DFT results

compound & space group & theory & remark & ΔH$_f$ [eV atom⁻¹] \\
\hline
rhombohedral AlIn$_4$PSb$_4$ & R3m & PET-MAD-S 1.6 (machine-learned potential) & - & -0.2 \\
monoclinic In$_3$Hg$_2$CdSb$_3$Se$_3$ & Cm & HSE06 & - & -0.3 \\
MgGeF6 & Fm-3m & PET-MAD-S 1.6 (machine-learned potential) & - & -3.1 \\
tetragonal strontium ruthenium nitride (Sr$_2$RuN$_2$) & I4/mmm & HSE06 & doubtful: it includes the strain energy of another functional's geometry & -0.5 \\
Pb2Zn2S3Te & P3m1 & MACE-MPA-0 (machine-learned potential) & - & -0.4 \\
rhombohedral gallium aluminum phosphide (GaAl$_6$P$_7$) & R3m & vdW-DF3-opt2 & - & -0.6 \\
ZrSn6 & Fm-3m & r²SCAN & - & 0.0 \\
tetragonal Sn$_2$Ga$_4$TeS & I$\bar{4}$ & PET-MAD-S 1.6 (machine-learned potential) & - & -0.2 \\
orthorhombic Y-Pt-Au compound Y$_2$PtAu & Amm2 & r2SCAN+SOC & - & -1.2 \\
trigonal palladium gold antimonide (PdAuSb$_2$) & P$\bar{3}$m1 & HSE06 & - & -0.3 \\
In2 S1 Se1 Te1 & Cc, no. 9 & PET-OMAD-S+D3(BJ) (machine-learned potential) & - & -0.4 \\
rhombohedral potassium gold hydride (K$_2$AuH) & R$\bar{3}$m & MS1 & - & -0.2 \\
tetragonal scandium aluminum nitride (ScAl$_5$N$_6$) & P$\bar{4}$m2 & LDA & doubtful: it includes the strain energy of another functional's geometry & -1.7 \\
tetragonal W-Al compound WAl & P4/nmm & GGA-PBEsol & - & -0.1 \\
monoclinic Sc$_4$Se$_5$S & Pm & PET-MAD-S 1.6 (machine-learned potential) & - & -2.0 \\
hexagonal Y-Au-Zn compound YAu$_2$Zn$_3$ & P6/mmm & SevenNet-l3i5 (machine-learned potential) & - & -0.5 \\
Al3Zn2Sn & P4/mmm & vdW-DF-cx & doubtful: it includes the strain energy of another functional's geometry & 0.1 \\
trigonal beryllium cadmium zinc telluride (Be$_4$CdZn$_3$Te$_8$) & P3m1 & GGA-PBEsol & - & -0.3 \\
tetragonal Ba-Zn-Al compound BaZn$_2$Al$_2$ & P4/mmm & MACE-MPA-0 (machine-learned potential) & - & -0.2 \\
rhombohedral lanthanum iridium oxide (La$_6$IrO$_{12}$) & R$\bar{3}$ & vdW-DF-cx & doubtful: it includes the strain energy of another functional's geometry & -3.1 \\
tetragonal sodium lithium aluminum selenide (NaLiAl$_2$Se$_4$) & I$\bar{4}$ & SCAN & doubtful: it includes the strain energy of another functional's geometry & -1.2 \\
trigonal Sn$_3$S$_4$Te$_2$ & P3m1 & vdW-DF3-opt2 & - & -0.3 \\
tetragonal barium platinum phosphide (BaPt$_3$P) & P4mm & vdW-DF2 & doubtful: it relaxed to a cell whose proportions differ from the given one's by over 8% & -0.8 \\
triclinic Pd-Au-In-Sn compound Pd$_2$Au$_8$InSn & P$\bar{1}$ & SevenNet-l3i5 (machine-learned potential) & - & -0.1 \\
Rh2CuAl & P4mm & r2SCAN+rVV10 & - & -0.3 \\
LiAgZnSiSe3Te & P1 & GGA-PBEsol & - & -0.5 \\
orthorhombic W-Rh compound W$_3$Rh$_5$ & Amm2 & HSE06 & - & -0.3 \\
cubic vanadium germanide (V$_7$Ge) & Pm$\bar{3}$ & HSE06 & doubtful: it includes the strain energy of another functional's geometry & -0.2 \\
rhombohedral barium aluminum arsenide (BaAl$_2$As$_2$) & R$\bar{3}$m & HSE06 & doubtful: it includes the strain energy of another functional's geometry & -0.8 \\
triclinic VCaBr$_5$Cl & P1 & rVV10 & - & -1.6 \\
orthorhombic Ge$_7$Si$_3$ & Imm2 & HSE06 & - & 0.0 \\
cubic calcium magnesium nitride (Ca$_3$MgN) & Pm$\bar{3}$m & GGA-PBEsol & - & -0.5 \\